First-principles data

Calculations on the (110) facet of MoMnFeGa intermetallic [F-43m, #216] (4.1 Å thick film) with PBEsol yield a work function φ of 4.8 eV.

Calculations on a neutral Hf vacancy in HfTaSSe3 [P3m1] (24-atom cell, from the pure elements) with MS0 (remark: doubtful: it includes the strain energy of another functional's geometry) yield a defect formation enthalpy ΔHf of 6.8 eV.

Calculations on the (001) facet of bismuth oxyselenide (Bi₂O₂Se) [C2/c, #15] (8.6 Å thick film) with r2SCAN yield an electron affinity (EA) of 3.8 eV.

With PBEsol, we obtain for the (10-11) facet of Mg₂ScPd₂ intermetallic [P-3m1, #164] (12.7 Å thick film) a work function φ of 3.7 eV.

Calculations on the (11-20) LaSc₂NO₂ surface [P-3m1, #164] (4.8 Å thick film) with r2SCAN yield a near-Fermi-level density of states (DOS, window half-width ≈ 0.2 eV) of 0.489 states/eV per atom.

Calculations on a thin (100)-oriented layer of Ag₄Al₃ intermetallic (~11 Å thick ({211} of the parent cubic lattice), outermost Ag replaced by Li) with LDA yield a work function φ of 2.8 eV.

With PET-OMat-S (machine-learned potential), we obtain for the neutral Cr vacancy in hafnium zirconium chromium nitride (Hf₂ZrCr₂N₅) [R-3m, #166] (pure-element reservoirs, 40-atom supercell) a defect formation enthalpy ΔHf of 0.3 eV.

Calculations on the (110) surface of Sr4RhAg2 [C2/m] (13.2 Å film) with PBEsol yield a surface energy of 0.6 J m⁻².

With WC, we obtain for the (10-11) surface of D024 ZrPd3 [P63/mmc] (9.7 Å film) (remark: doubtful: it includes the strain energy of another functional's geometry) a surface energy of 2.3 J m⁻².

With MS-PBEl, we obtain for a substitutional Mn impurity at the Mo site (next to 6 Ge and 4 Si) in WMo₂Ge₃Si₃ [Cm, #8] (on 1 of 6 sublattice sites) a near-Fermi-level density of states (DOS, window half-width ≈ 0.4 eV) of 0.189 states/eV per atom, an electron spin polarization in an energy window around EF of 19.19 %, a net spin magnetic moment per cell of 1.153 μB and a highest spin magnetic moment among all atomic sites of 1.427 μB.

With PBEsol, we obtain for a substitutional Au impurity at the Ni site (site 4 of 4) in Mn₃Co₃Ni₄ intermetallic [P4mm, #99] (with 25% gold) an a-axis lattice constant of 2.670 Å, a lattice constant c of 16.76 Å, a ⟨d⟩ from the doped site to its 12 NNs of 2.733 Å and a volume change per atom of 14.60 %.

With HSE06, we obtain for the (100) facet of strontium manganese antimonide (SrMnSb₂) [P4/nmm, #129] (6.5 Å thick film) (remark: not the ground state) a calculated E_gap of 0.0 eV.